Calculated properties

Y₃AlN₂ [P6₃/mmc, #194] by DFT (r2SCAN) => L* 69, CIELAB a* (+ red, − green) 7, CIE b* 11, metric chroma C*_ab 13
BaRh₂P₂ [I4/mmm, #139] by DFT (r2SCAN) => L* 66, CIELAB a* (+ red, − green) 2, CIE b* 1, metric chroma C*_ab 2
MnFeGaO₄ [Imma, #74] by r2SCAN+U => electron effective mass m_e* along the b direction 1.2 m_e, electron effective mass along [001] 6.0 m_e, electron effective mass along a 6.8 m_e
Rh₄Ir₅ [Immm, #71] by DFT (r2SCAN) => 4d orbital population per Rh atom (occupied states) 8.1, DOS-weighted average of E − E_F over occupied Rh 4d states -3.25 eV, 5d orbital population per Ir atom (occupied states) 7.8, DOS-weighted average of E − E_F over occupied Ir 5d states -3.91 eV
BaPdBi [P63/mmc] by r2SCAN+rVV10 => unscreened Drude plasma energy 3.96 eV, minimum unscreened ħω_p over polarizations 1.06 eV, lowest plasmon frequency 2.73 eV, width of the transparency window above the plasmon 0.00 eV, plasmonic quality factor −ε_1/ε_2 at 633 nm 0.06, solar absorptance α_s (opaque) 51 %
MnHf3Se6 [R-3] by DFT (r2SCAN) => heat of formation -1.39 eV/atom
K₂Na₂P₄O₁₂·2H₂O [P-1, #2] by DFT (r2SCAN) => effective mass of holes at 4° to the b-axis 29 m_e
In2BiAs [I-42d] by r2SCAN+rVV10 => ratio of bulk modulus to shear modulus 2.18, longitudinal elastic wave velocity (v_l) 3.43 km s⁻¹, transverse sound velocity 1.83 km s⁻¹, mean sound velocity v_m 2.04 km s⁻¹, Debye characteristic temperature 190 K, minimum lattice contribution to the thermal conductivity 0.39 W m-1 K-1
FrZnBr₃ [C2/m, #12] by r2SCAN+rVV10 => splitting of the top two valence bands 0.13 eV
RbUCl₅ [C2/c, #15] by r2SCAN+U => DOS effective mass m_d* of the conduction band 20 m_e, 300 K effective density of conduction-band states N_C 2.2e+21 cm^-3, energy offset of the next same-spin conduction band 0.30 eV, hole density-of-states effective mass 28 m_e, VB effective density of states at 300 K 3.7e+21 cm^-3, energy separation to the next valence band of the same spin 0.02 eV
K4PdP2S8 [P-1] by r2SCAN+rVV10 => occupied S 3p band centre relative to the VBM -2.28 eV
Ca₂Rh₂Zn₁₅ [R-3m, #166] by DFT (r2SCAN) => resistivity × MFP, worst axis 18.7 ×10⁻¹⁶ Ω m²